DFT results

According to r²SCAN+rVV10, the reaction [C6H5N]H* + Hf(NMe2)4 → [C6H5N]Hf(NMe2)3* + HNMe2 (Hf(NMe2)4 = tetrakis(dimethylamido)hafnium) at a full inhibitor layer of aniline (bound by aniline + OH* → C6H6N* + H2O; 3.3 per nm²) on hydroxylated hexagonal La2O3(0001), with 10.0 OH per nm² (1.20 nm² cell) (remark: an unconfirmed saddle; other bonds change too; the slab has a lower form; the surface has many forms, and lower ones may exist) has a Bader charge on the reacting H atom in the transition state of 0.45 e and a Bader charge on the reacting Hf atom in the transition state of 2.39 e. At the r²SCAN+rVV10 level, the reaction O-H* + Zr(NMe2)4 → O-Zr(NMe2)3* + HNMe2 (Zr(NMe2)4 = tetrakis(dimethylamido)zirconium) at a full inhibitor layer of butanethiol (bound by BuSH + OH* → C4H9S* + H2O; 3.0 per nm²), less one molecule per cell, on hydroxylated m-ZrO2(-111) surface (4.5 bridging OH/nm²) (1.33 nm² surface unit cell) (remark: an unconfirmed saddle; other bonds change too) shows a Bader charge on the reacting H atom in the transition state of 0.57 e, a Bader charge on the reacting Zr atom in the transition state of 2.47 e and a Bader charge on the reacting N atom in the transition state of -1.22 e.